Calculated properties

compound  symmetry  case  functional  remark  result
In$_{7}$AlP$_{8}$  R3m  -  GGA-PBEsol  doubtful  mean electronic relative permittivity 10.89; mean lattice thermal conductivity at 300 K 30.96 W/(m K); lattice thermal conductivity across the c axis at 300 K 34.05 W/(m K); lattice thermal conductivity along the c axis at 300 K 24.78 W/(m K); mean lattice thermal conductivity at 300 K with a single isotope of each element 31.12 W/(m K); long-wavelength refractive index (mean over directions) 3.301
HgZn$_{3}$Te$_{4}$  Pmm2  -  GGA-PBEsol  doubtful  mean electronic relative permittivity 10.64; long-wavelength refractive index (mean over directions) 3.261
K$_{2}$TlInCl$_{8}$  I$\bar{4}$  -  r2SCAN meta-GGA  -  mean electronic relative permittivity 2.750; long-wavelength refractive index (mean over directions) 1.658; birefringence (extraordinary less ordinary index) -0.011
Cu2CdSiS4  Pmn21  at 2.5 GPa  r2SCAN+D3(BJ)-ATM  -  mean electronic relative permittivity 6.760; long-wavelength refractive index (mean over directions) 2.600
Sr4SbPBr2  I-4m2  -  DFT-LDA  doubtful  mean electronic relative permittivity 6.565; long-wavelength refractive index (mean over directions) 2.562
strontium hafnate (SrHfO$_{3}$)  Cmcm  on the lattice of SrPtO3  N12  -  mean electronic relative permittivity 4.295; long-wavelength refractive index (mean over directions) 2.072
Pb$_{4}$HgSSe$_{4}$  R3m  -  GGA-PBEsol  doubtful  mean electronic relative permittivity 9.201; long-wavelength refractive index (mean over directions) 3.033
CdMg3S2Te2  Pm  -  GGA-PBEsol  doubtful  mean electronic relative permittivity 5.601; long-wavelength refractive index (mean over directions) 2.367
CaZrPbO$_{5}$  P$\bar{1}$  -  r2SCAN meta-GGA  -  mean electronic relative permittivity 4.759; long-wavelength refractive index (mean over directions) 2.182
AlIn$_{3}$N$_{4}$  P$\bar{4}$3m  -  r2SCAN meta-GGA  doubtful  mean electronic relative permittivity 6.832; long-wavelength refractive index (mean over directions) 2.614
Cu$_{2}$GaAlSeS$_{3}$  P1  -  GGA-PBEsol  doubtful  mean electronic relative permittivity 8.248; long-wavelength refractive index (mean over directions) 2.872
Zn$_{2}$Cd$_{2}$SSe$_{2}$Te  P1  -  GGA-PBEsol  doubtful  mean electronic relative permittivity 7.863; long-wavelength refractive index (mean over directions) 2.804
Sn6SiO8  F-43m  -  SOGGA11  -  mean electronic relative permittivity 5.767; long-wavelength refractive index (mean over directions) 2.401; birefringence (extraordinary less ordinary index) 0.000
HfTi$_{2}$SiC$_{4}$  P3m1  -  r2SCAN meta-GGA  doubtful  mean electronic relative permittivity 14.18; long-wavelength refractive index (mean over directions) 3.766
ScSbS$_{3}$  R3c  -  r2SCAN+D3(BJ)-ATM  -  mean electronic relative permittivity 8.363; long-wavelength refractive index (mean over directions) 2.892
Rb2KNaPt2C4  Cm, monoclinic  -  r2SCAN+D3(BJ)  doubtful  mean electronic relative permittivity 7.496; long-wavelength refractive index (mean over directions) 2.738